Computed values

Within HSE06, Cl on C's site in 4H-SiC (P63mc) (on the hexagonal site of C, net spin 0 μB at charge +1 and 1 μB at charge 0) (remark: the spin is unsure; a lower electronic state was found; the carrier changes its orbital on the way; such barriers missed their lab check, and real ones can be far lower) is found to have a Marcus capture barrier (electron capture at charge +1) of 0.00 eV and a Marcus capture barrier (hole capture at charge 0) of 1.43 eV.
Within HISS, As on O's site in monoclinic HfO2 (P21/c) (on the O site with 4 Hf neighbours at a mean 2.20 Å, net spin 0 μB at charge +5 and 1 μB at charge +4, in a metastable form at charge +5) (remark: it has rearranged away from the named sites; one charge is never the lowest (negative U); an unsure charge correction; such barriers missed their lab check, and real ones can be far lower) is found to have a Marcus capture barrier (electron capture at charge +5) of 0.42 eV.
Within HISS, Ru_{i} in alpha-GaN (total magnetic moment 0 μB for q = +2 and 1 μB for q = +1) (remark: one charge is never the lowest (negative U); such barriers missed their lab check, and real ones can be far lower) is found to have a Marcus capture barrier (electron capture at charge +2) of 0.00 eV, a classical capture barrier from the configuration-coordinate curves (hole capture at charge +1) of 1.12 eV and a Marcus capture barrier (hole capture at charge +1) of 1.02 eV.
Within DD-r2SCAN, N_{O} in beta-Ga2O3 (O site in a shell of 3 Ga, mean radius 1.87 Å, charge states +2 and +1 with net moments of 1 μB and 0 μB respectively, the +2 state being metastable) (remark: from an extrapolated curve; such barriers missed their lab check, and real ones can be far lower) is found to have a Marcus capture barrier (electron capture at charge +2) of 2.09 eV.
A Se_{Si}-Se_{Si} pair in diamond cubic Si (Fd-3m) (total magnetic moment 1 μB for q = +1 and 0 μB for q = 0) was studied in DD-r2SCAN (remark: such barriers missed their lab check, and real ones can be far lower), where its Marcus capture barrier (electron capture at charge +1) equals 0.52 eV.
A P_{Si}-V_{O} pair in quartz (SiO2) (P3221) (spin-polarized, total moment 0 μB at charge state +3 and 1 μB at charge state +2, not the lowest-energy structure but a metastable one at charge state +2) was studied in HSE06 (remark: it has rearranged away from the named sites; the pair isn't bound at some charges; an unsure charge correction; other motions may carry the capture; the carrier changes its orbital on the way; such barriers missed their lab check, and real ones can be far lower), where its Marcus capture barrier (electron capture at charge +3) equals 0.67 eV.
Ir_{Si} in β-Si3N4 (total magnetic moment 2 μB for q = -1 and 1 μB for q = -2) was studied in HSE06 (remark: the spin is unsure; the carrier changes its orbital on the way; such barriers missed their lab check, and real ones can be far lower), where its Marcus capture barrier (electron capture at charge -1) equals 0.29 eV.
Within HISS, V_{O} in hexagonal La2O3 (O site in a shell of 6 La, mean radius 2.73 Å, charge states +2 and +1 with net moments of 0 μB and 1 μB respectively, the +2 state being metastable) (remark: the host also self-traps holes; such barriers missed their lab check, and real ones can be far lower) is found to have a Marcus capture barrier (hole capture at charge +1) of 1.72 eV.